DFT results

When an N atom (in C6H18N3Si; bonded to 2 C and Si) of reacted SiH(NMe2)3 (split into C6H18N3Si (on Al and Ni) and H (on Ni)) on bare NiAl (110) substrate (coverage 1.08 per nm²) is calculated with r2SCAN+rVV10 (remark: other products may be lower), the shortest N–C bond length is 1.44 angstrom, the longest N–C bond length is 1.45 angstrom, the d(N–Si) is 1.73 angstrom and the height relative to the topmost heavy atom of the surface before adsorption is 3.4 angstrom.
We ran r²SCAN on Ga at the Al position complexed with H at an interstitial site in α-Al2O3 in No. 167 (charge +1) (remark: such values missed their lab check) and found that its ΔE_B(O 1s) w.r.t. perfect bulk (initial-state approx., 1 atom, 3.2 Å from defect center) is 0.68 eV, its initial-state O 1s core-level binding-energy shift relative to the perfect crystal (single atom 3.4 Å from the defect center, lower value of the 2 inequivalent sites at that distance) is 0.35 eV and its initial-state O 1s core-level shift (CLS, binding-energy scale) from pristine bulk for one atom in the shell 3.4 Å from the defect center, higher in value of the shell's 2 site classes is 0.44 eV.
We ran rev-vdW-DF2 on the reaction Co(acac)* → Co(CH3C(O)CHC(CH2)O)* + H* on Al/Co-terminated CoAl(110) (acac: acetylacetonate) (remark: this method puts whole depositions too far uphill; the program warned about an electronic state) and found that its reaction energy at infinite separation of the adsorbed species is -0.31 eV.
We ran r2SCAN + T-matrix and Boltzmann transport on H at an interstitial site in InP (charge -1, no free-carrier scattering, 1e20 defects/cm³) (remark: this method missed its lab check on dopants that give free carriers; the defect's scattering is probably a little low; rough, as an atom is too loosely held to be harmonic) and found that its phonon thermal conductivity at 300 K with mean free paths limited to 20 nm by boundary scattering is 3.86 W/m-K, its phonon thermal conductivity at 300 K with mean free paths limited to 100 nm by boundary scattering is 8.29 W/m-K and its phonon thermal conductivity at 300 K with mean free paths limited to 1000 nm by boundary scattering is 14.1 W/m-K.
We ran r²SCAN on C at the O position complexed with Mg at the Si position in alpha-quartz SiO2 (charge 0, C1 symmetry, local vibrational mode: the only one, mainly a stretch of O-C) (remark: its lab check passed, but had no case like this; the ground state's spin is unsure; may lie within the host's longitudinal optical band) and found that its ¹²C→¹³C isotope shift of the harmonic frequency for the defect's C atom is -28.4 cm-1 and its change in harmonic vibrational frequency on ¹⁸O labelling of one ¹⁶O lying 1.37 Å from the C of the defect is -21.8 cm-1.
When the aqueous equilibrium [ZrF(OH)3(H2O)2] ⇌ [ZrF(OH)4(H2O)]⁻ + H⁺ is calculated with ωB97M-V/C-PCM//B3LYP-D4 with no outer waters and a literature proton hydration energy (remark: the same calculation in ωB97M-V/SMD missed its lab check), the pKa value at 25 °C is 7.8.
We ran RPBE//rev-vdW-DF2 on CH3NHC* → CH3NC* + H* on Cu(111) and found that its energy barrier for the surface reaction from the adsorbed initial state is 1.60 eV.
When a Si atom (bonded to 1 H at 1.61 Å and 3 Si at 2.35 to 2.37 Å; bonded to the added H; 1.5 Å into the Si from the interface) at interstitial H (charge +1; 0.7 Å into the Si from the interface) in a stack of SiO2 on Si(111) is calculated with HSE06 ΔSCF (remark: atoms' shifts narrowly missed their lab check; one small model of the interface; the frozen core made Si's shifts 12% too large in test molecules), the ΔBE (Si 2p, same atom, with defect minus without) is 1.18 eV.
When dissociation of adsorbed C2H2 into CHC* and H* on Si-terminated NiSi2(111) is calculated with rev-vdW-DF2 (remark: this method missed its lab check), the energy barrier for the surface reaction from the adsorbed initial state is 1.55 eV and the transition-state energy referenced to the vapour-phase reactant is -0.36 eV.
We ran rev-vdW-DF2 on the reaction MoOCl4* → MoCl4* + O* on Si-terminated tetragonal MoSi2(112) precovered with 19.4 Mo per nm² (1.24 nm² cell) (remark: this method missed its lab check on clean surfaces' barriers; the barrier may be far too high, as the path may not begin at the reactant's lowest pose; the surface itself rearranges; the layer rearranges into a lower form than its reference; only an estimate, as no saddle converged) and found that its transition-state energy referenced to the vapour-phase reactant is -7.39 eV.
We ran PBE0-D3(BJ)//ωB97X-D3(BJ) on gaseous RhHF2 (name: difluorohydridorhodium) (remark: not checked against measurements) and found that its vertical IE is 10.73 eV, its adiabatic IP is 10.56 eV, its VEA is 2.58 eV, its adiabatic electron affinity EA_ad is 2.82 eV and its vertical electron detachment energy of the anion is 3.12 eV.
We ran GGA-PBEsol on TiO2:Zr (rutile, 1 Zr_Ti in 8 f.u.) ((001) film at +2% biaxial strain, space group P1, the ideal rutile cell's axes a ≤ b) (remark: the same calculation in PBEsol on the r2SCAN+rVV10 structure missed its lab check) and found that its a-axis high-frequency permittivity ε_∞ is 6.34, its bb component of the electronic dielectric tensor is 6.35 and its optical permittivity ε_∞ along c is 7.94.